DFT results

[DFT-PBEsol] Tl₂TeCl₂Br₄ (C2/m): volume per atom = 31 Å³/atom
[hybrid DFT (HSE06)] nickel germanate (Fd-3m), substitutional Au on the Ni site (AuNi), 1/8 substitution (remark: doubtful: the moment doesn't fit the electron count, so bands are partly filled on this k-mesh): computed maximum gap around the Fermi energy = 0.880 eV, computed ε(lowest unoccupied) − ε(highest occupied) = 0.000 eV, total spin moment per cell = 14 Bohr magnetons, largest local spin magnetic moment μ_spin = 1.723 Bohr magnetons
[hybrid DFT (HSE06)] PdAg8 (I4/mmm), neutral Ag vacancy (next to 10 Ag and 2 Pd), 27-atom cell: density of states within about 0.4 eV of the Fermi energy = 0.202 states/eV per atom
[vdW-DF-cx] HfNb₂Si₂, (100) thin film, roughly 10 angstroms thick, using the ordered phase's crystallographic axes, outermost niobium atoms replaced by zirconium: vacuum work function = 3.3 eV
[PET-OMAD-S (machine-learned potential)] Sc₄TiN₅ (110) (I4/mmm), 6.6 Å thin film: surface energy σ = 1.3 J m⁻²
[hybrid DFT (HSE06)] Ti₆C₂O (001) (P4₂/mnm), 18.3 Å thin film: vacuum work function = 3.1 eV
[SevenNet-0 (machine-learned potential)] YScTa₂O₈ (P2): volume per atom = 13 Å³/atom
[hybrid DFT (HSE06)] Hf₃Ru₂Pd, (101) thin film, roughly 12 Å in thickness, a {310} face of the cubic parent, outermost ruthenium substituted with iron: computed bandgap = 0.0 eV